Relaxed structures from a DFT study of the recoil ejection of Cu from the surface of initially bare Cu(111), then modified (added O: 13.7 per nm²)

They can include metastable forms, forms that only their symmetry keeps from distorting, and reference structures, such as a clean host or a free molecule. Many lattices were held, and may come from another functional. Learned potentials proposed many of the starting structures, and made any amorphous part.

A slab (60 Cu and 9 O atoms), relaxed in r2SCAN with the first 24 atoms held:
69
Lattice="8.7209 0 0 -4.3605 7.5525 0 0 0 25.5" pbc="T T F"
Cu 2.907 0 2
Cu 7.267 0 2
Cu 0.727 1.259 2
Cu 5.087 1.259 2
Cu -1.454 2.518 2
Cu 2.907 2.518 2
Cu 0.727 3.776 2
Cu 5.087 3.776 2
Cu -1.454 5.035 2
Cu 2.907 5.035 2
Cu -3.634 6.294 2
Cu 0.727 6.294 2
Cu 1.454 0 4.056
Cu 5.814 0 4.056
Cu -0.727 1.259 4.056
Cu 3.634 1.259 4.056
Cu 1.453 2.518 4.056
Cu 5.814 2.518 4.056
Cu -0.727 3.776 4.056
Cu 3.634 3.776 4.056
Cu -2.907 5.035 4.056
Cu 1.453 5.035 4.056
Cu -0.727 6.294 4.056
Cu 3.634 6.294 4.056
Cu 6.533 1.256 6.112
Cu -0.002 2.49 6.116
Cu 4.345 2.501 6.11
Cu 2.16 3.752 6.117
Cu 6.541 3.771 6.127
Cu 0.003 5.02 6.114
Cu 4.359 5.018 6.088
Cu -2.193 6.28 6.11
Cu 2.159 6.271 6.125
Cu -0.008 7.535 6.116
Cu 4.351 7.543 6.096
Cu 2.178 1.25 6.164
Cu 2.878 5.036 8.142
Cu -1.483 5.057 8.149
Cu 5.04 6.262 8.14
Cu 2.883 7.528 8.148
Cu 2.891 0.029 8.194
Cu 0.705 1.191 8.175
Cu 5.089 1.237 8.15
Cu 2.873 2.453 8.229
Cu 7.237 2.466 8.17
Cu 0.72 3.724 8.157
Cu 5.178 3.783 8.172
Cu 0.79 6.237 8.248
O 3.686 3.795 9.41
O -0.772 6.356 9.522
O -0.569 3.339 9.763
O 0.688 0.86 10.14
Cu 2.554 6.285 10.228
Cu 4.741 2.524 10.319
Cu 7.583 1.117 10.438
Cu 0.36 7.542 10.406
Cu -1.993 4.248 10.532
Cu 0.761 4.172 10.722
Cu -3.587 6.673 10.733
Cu 2.003 1.879 10.939
O 5.883 1.269 11.087
O 5.533 5.105 11.657
O 1.915 5.192 11.722
Cu 3.701 4.627 11.837
O 3.418 2.599 11.883
Cu -1.944 6.044 12.646
Cu 0.643 6.133 12.636
Cu 3.59 0.985 12.729
O -0.673 6.937 13.579
